rev-vdW-DF2 predicts that MoCl$_{3}$ on Si-terminated tetragonal MoSi$_{2}$(112) (remark: some starts fell apart, so it may be short-lived) has a shortest interfacial Mo–Si bond, adsorbate Mo to surface Si of 2.45 Å, a minimum Mo(ads)-Mo(surf) bond distance of 3.16 Å, a shortest interfacial Cl–Si bond, adsorbate Cl to surface Si of 2.19 Å and a maximum Mo-Cl bond length within the adsorbate of 2.71 Å.